{"formula": "bare Ir(111)", "case": "surface Ir atom (bonded to 9 Ir, and to Hf of the adsorbate; level with the adsorbate-free surface's top heavy atom; one of 2 alike) beside intact adsorbed Hf(NEtMe)4, coverage 0.63 per nm²", "xc": "PBEsol ΔSCF on r2SCAN+rVV10 geometries", "remark": "its lab check passed, but had no case like this", "Ir 4f7/2 core-level binding energy relative to EF (calibrated against one experimental peak) [eV]": 60.26, "Ir 4f7/2 chemical shift referenced to the substrate's own Ir 4f7/2 line [eV]": -0.54}